Computed values

We ran DFT (LDA) on a (001)-oriented PtNiZn3 surface (space group C2/c) (8.6 Å thick) and found that its work function Φ is 4.88 eV.
When As substituting for N (next to 2 Ga and 4 Sc) in Sc2InGaN4 (space group Pmmm) (1 in 16) is calculated with DFT-PBEsol, the energy of substitution is 4.20 eV.
We ran rev-vdW-DF2 on Hf substituting for Sb in famatinite Cu3SbS4 (space group I-42m) (1 in 4) (remark: doubtful: it includes the strain energy of another functional's geometry) and found that its energy of substitution is -4.00 eV.
When a (110)-oriented TaCu2Al surface (space group P4/mmm) (10.1 Å thick) is calculated with optB88-vdW (remark: doubtful: it includes the strain energy of another functional's geometry), the E_surf is 2.01 J m-2.
We ran DFT-r2SCAN on Zr2NbCo4Ge4 (space group Imm2) and found that its average distance d_avg from Zr to the 6 nearest atoms is 2.766 Å.
When a S atom occupying a N lattice site (S_N) in Ti3TaN (space group Pm-3m) (1 of 8 replaced) is calculated with DFT-HSE06, the density of states N(E) averaged over approximately EF ± 0.4 eV is 0.405 states/eV per atom.
We ran DFT (LDA) on a (010)-oriented MgRhSi2 surface (space group Cmcm) (13.4 Å thick) (remark: doubtful: it includes the strain energy of another functional's geometry) and found that its E_surf is 1.42 J m-2.
When a neutral vacant La site (Va_La) in LaPdIn (space group P31m) (27-atom cell, chemical potentials of the pure elements) is calculated with DFT-PBEsol, the defect formation enthalpy ΔHf is 3.25 eV.
When the (100) surface of LaZn3Si (space group I4mm) (4.2 Å film) is calculated with BEEF-vdW, the work function Φ is 3.82 eV.
We ran DFT-r2SCAN on a Bi atom occupying a Cr lattice site (Bi_Cr) in C40 chromium disilicide (space group P6_222) (1 of 9 replaced) and found that its unit-cell parameter a is 4.523 Å, its lattice parameter c is 6.415 Å, its mean dopant–neighbour distance over the 10 closest atoms is 2.732 Å and its ΔV/V (per-atom volumes) is 9.072 %.
When Zr2PtPdGa2 (space group P-6m2) is calculated with MACE-MPA-0 (machine-learned potential), the bulk modulus B0 is 132 GPa.
We ran DFT-PBEsol on a Cu atom occupying a Ni lattice site (Cu_Ni) (site 2 of 2) in Pt5Ni3 (space group P4/mmm) (8.33% Cu doping) and found that its unit-cell parameter a is 2.703 Å, its lattice parameter c is 14.70 Å, its mean dopant–neighbour distance over the 12 closest atoms is 2.644 Å and its ΔV/V (per-atom volumes) is 0.177 %.